Simulation summary

bare monoclinic ZrO2(001) slab, etch step *OH + *OH → *O + H2O(g) (H2O forming from OH and a neighbouring OH; once the site has reacted with 2 HF), cell area 1.07 nm² by r2SCAN+rVV10 (remark: the surface is metastable, as it has a lower form; charges from the smooth valence density) → q_Bader(reacting H) at the TS 0.67 e
hydroxylated α-phase Al2O3(0001) at 15.3 bridging OH per nm², reaction O-H* + InEt3 → O-InEt2* + C2H6 (first ligand exchange), cell area 1.37 nm² by r2SCAN+rVV10 (remark: charges from the smooth valence density) → QTAIM charge on the reacting H atom at the transition state 0.38 e, QTAIM charge on the reacting In atom at the transition state 1.43 e, QTAIM charge on the reacting C atom at the transition state -0.28 e
GaAs(110), with one OH on each top Ga and one H on each top As, reaction O-H* + AlMe3 → O-AlMe2* + CH4 (first ligand exchange), 1.35 nm² cell by r2SCAN+rVV10 → q_Bader of the reacting H atom at the TS 0.47 e, q_Bader of the reacting Al atom at the TS 2.43 e, q_Bader of the reacting C atom at the TS -0.59 e
adsorbate-free rutile SnO2(110), etch step *OH + *OH → *O + H2O(g) (H2O forming from OH and a neighbouring OH; once the site has reacted with 2 HF), cell area 1.29 nm² by r2SCAN+rVV10 (remark: sensitive to the slab's thickness; charges from the smooth valence density) → q_Bader(reacting H) at the TS 0.63 e